Calculated properties

| Compound | Method | Remark | Result |
|---|---|---|---|
| PbZr0.5Hf0.5O3/BaSnO3 heterostructure on a (001) BaSnO3 substrate | a dielectric-dependent hybrid with spin–orbit coupling | - | hole barrier from PbZr0.5Hf0.5O3 into BaSnO3 1.18 eV; calculated band gap of PbZr0.5Hf0.5O3 3.43 eV; calculated band gap of BaSnO3 3.03 eV |
| GaAs0.9375Sb0.0625/Si0.125Ge0.875 heterostructure on a (110) Ge substrate | HSE06 with spin–orbit coupling | - | hole barrier from GaAs0.9375Sb0.0625 into Si0.125Ge0.875 -0.382 eV; calculated band gap of GaAs0.9375Sb0.0625 1.15 eV; calculated band gap of Si0.125Ge0.875 0.767 eV |
| GaAs/GaP0.6875Sb0.3125 heterostructure on a (001) GaAs substrate | HSE06 with spin–orbit coupling | - | hole barrier from GaAs into GaP0.6875Sb0.3125 -0.169 eV; calculated band gap of GaAs 1.30 eV |
| β-Al0.75In0.25GaO3/β-Ga2O3 heterostructure on a (010) β-Ga2O3 substrate | a dielectric-dependent hybrid with spin–orbit coupling | this method failed a lab check: barrier for holes | hole barrier from β-Al0.75In0.25GaO3 into β-Ga2O3 0.0178 eV |
| BaZrO3/SrZrO3 heterostructure on a (001) LaInO3 substrate | a dielectric-dependent hybrid with spin–orbit coupling | - | hole barrier from BaZrO3 into SrZrO3 0.137 eV; calculated band gap of BaZrO3 5.27 eV; calculated band gap of SrZrO3 5.92 eV |
| AlN/In0.0625Al0.9375N heterostructure on a (0001) Al0.5625Ga0.4375N substrate | HSE06 with spin–orbit coupling | this method failed a lab check: barrier for holes | hole barrier from AlN into In0.0625Al0.9375N -0.00643 eV |
| InAs0.125P0.875/Zn0.3125Mg0.6875Se heterostructure on a (110) InP substrate | HSE06 with spin–orbit coupling | - | hole barrier from InAs0.125P0.875 into Zn0.3125Mg0.6875Se 1.16 eV; calculated band gap of InAs0.125P0.875 1.24 eV; calculated band gap of Zn0.3125Mg0.6875Se 2.97 eV |
| GaAs0.5Sb0.5/In0.5Al0.5As0.9375Sb0.0625 on GaAs0.5Sb0.5(001) | HSE06 with spin–orbit coupling | - | hole barrier from GaAs0.5Sb0.5 into In0.5Al0.5As0.9375Sb0.0625 0.533 eV; calculated band gap of GaAs0.5Sb0.5 0.754 eV; calculated band gap of In0.5Al0.5As0.9375Sb0.0625 1.27 eV |
| GaAs/Zn0.5Mg0.5S0.875Se0.125 heterostructure on a (110) GaAs substrate | HSE06 with spin–orbit coupling | - | hole barrier from GaAs into Zn0.5Mg0.5S0.875Se0.125 1.85 eV; calculated band gap of GaAs 1.30 eV; calculated band gap of Zn0.5Mg0.5S0.875Se0.125 3.45 eV |
| GaSb/InAs0.6875Sb0.3125 heterostructure on a (001) GaSb substrate | HSE06 with spin–orbit coupling | a layer has next to no gap | hole barrier from GaSb into InAs0.6875Sb0.3125 0.214 eV; calculated band gap of GaSb 0.589 eV |
| LaInO3/KTa0.75Nb0.25O3 heterostructure on a (001) PrScO3 substrate | a dielectric-dependent hybrid with spin–orbit coupling | - | hole barrier from LaInO3 into KTa0.75Nb0.25O3 0.0517 eV; calculated band gap of LaInO3 4.90 eV; calculated band gap of KTa0.75Nb0.25O3 3.36 eV |
| β-Ga2O3/β-In0.25Ga1.75O3 heterostructure on a (−201) β-Ga2O3 substrate | a dielectric-dependent hybrid with spin–orbit coupling | this method failed a lab check: barrier for holes | hole barrier from β-Ga2O3 into β-In0.25Ga1.75O3 -0.145 eV |
| Ba0.5Pb0.5SnO3/KNbO3 heterostructure on a (001) Ba0.5Pb0.5SnO3 substrate | a dielectric-dependent hybrid with spin–orbit coupling | - | hole barrier from Ba0.5Pb0.5SnO3 into KNbO3 -0.288 eV; calculated band gap of Ba0.5Pb0.5SnO3 3.03 eV; calculated band gap of KNbO3 2.69 eV |
| SrZrO3/Ba0.5Pb0.5ZrO3 heterostructure on a (001) PbSnO3 substrate | a dielectric-dependent hybrid with spin–orbit coupling | - | hole barrier from SrZrO3 into Ba0.5Pb0.5ZrO3 -0.940 eV; calculated band gap of SrZrO3 5.91 eV; calculated band gap of Ba0.5Pb0.5ZrO3 4.08 eV |
| AlAs0.5625Sb0.4375/Zn0.125Mg0.875S0.625Te0.375 heterostructure on a (110) InP substrate | HSE06 with spin–orbit coupling | - | hole barrier from AlAs0.5625Sb0.4375 into Zn0.125Mg0.875S0.625Te0.375 1.09 eV; calculated band gap of AlAs0.5625Sb0.4375 1.56 eV; calculated band gap of Zn0.125Mg0.875S0.625Te0.375 2.61 eV |
| Al0.3125Ga0.6875N/In0.0625Al0.9375N heterostructure on a (0001) AlN substrate | HSE06 with spin–orbit coupling | this method failed a lab check: barrier for holes | hole barrier from Al0.3125Ga0.6875N into In0.0625Al0.9375N 0.424 eV |
| SrSnO3/PbSnO3 heterostructure on a (001) SrHfO3 substrate | a dielectric-dependent hybrid with spin–orbit coupling | - | hole barrier from SrSnO3 into PbSnO3 -1.16 eV; calculated band gap of SrSnO3 4.11 eV; calculated band gap of PbSnO3 3.03 eV |
| La0.5Bi0.5Al0.75Sc0.25O3/Ba0.5Sr0.5TiO3 heterostructure on a (001) SrTiO3 substrate | a dielectric-dependent hybrid with spin–orbit coupling | - | hole barrier from La0.5Bi0.5Al0.75Sc0.25O3 into Ba0.5Sr0.5TiO3 0.211 eV; calculated band gap of La0.5Bi0.5Al0.75Sc0.25O3 4.23 eV; calculated band gap of Ba0.5Sr0.5TiO3 3.30 eV |
| β-Ga2O3/β-AlIn0.5Ga0.5O3 heterostructure on a (001) β-Ga2O3 substrate | a dielectric-dependent hybrid with spin–orbit coupling | this method failed a lab check: barrier for holes | hole barrier from β-Ga2O3 into β-AlIn0.5Ga0.5O3 -0.0650 eV |
| Zn0.625Mg0.375S0.9375Te0.0625/Al0.6875Ga0.3125As on GaAs(110) | HSE06 with spin–orbit coupling | - | hole barrier from Zn0.625Mg0.375S0.9375Te0.0625 into Al0.6875Ga0.3125As -1.15 eV; calculated band gap of Zn0.625Mg0.375S0.9375Te0.0625 2.84 eV; calculated band gap of Al0.6875Ga0.3125As 1.95 eV |
| Ge/Al0.4375Ga0.5625As heterostructure on a (110) GaAs substrate | HSE06 with spin–orbit coupling | - | hole barrier from Ge into Al0.4375Ga0.5625As 0.876 eV; calculated band gap of Ge 0.711 eV; calculated band gap of Al0.4375Ga0.5625As 1.92 eV |
| SrSnO3/SrTi0.25Ge0.75O3 on AgTaO3(001) | a dielectric-dependent hybrid with spin–orbit coupling | - | hole barrier from SrSnO3 into SrTi0.25Ge0.75O3 -0.903 eV; calculated band gap of SrSnO3 4.67 eV; calculated band gap of SrTi0.25Ge0.75O3 4.04 eV |
| β-Al0.25In0.5Ga1.25O3/β-In0.25Ga1.75O3 heterostructure on a (001) β-In0.25Ga1.75O3 substrate | a dielectric-dependent hybrid with spin–orbit coupling | this method failed a lab check: barrier for holes | hole barrier from β-Al0.25In0.5Ga1.25O3 into β-In0.25Ga1.75O3 0.137 eV |
| Al0.1875Ga0.8125N/In0.3125Al0.5Ga0.1875N heterostructure on a (10−10) Al0.1875Ga0.8125N substrate | HSE06 with spin–orbit coupling | this method failed a lab check: barrier for holes | hole barrier from Al0.1875Ga0.8125N into In0.3125Al0.5Ga0.1875N -0.291 eV |